LDA run on orthorhombic iron monoboride (Cmcm) finished: formation energy = -0.42 eV per atom; vs experiment: FeB (Pnma): formation enthalpy -70 kJ/mol (approximate value)
r²SCAN run on EuCr2Os4Si2 (I4/mmm) finished: formation energy = -0.27 eV per atom
r²SCAN run on triclinic Na2PdCl5 (P-1), non-spin-polarized finished: formation energy = -1.35 eV per atom
r²SCAN run on hexagonal Li2BeGe (P63/mmc) finished: formation energy = -0.30 eV per atom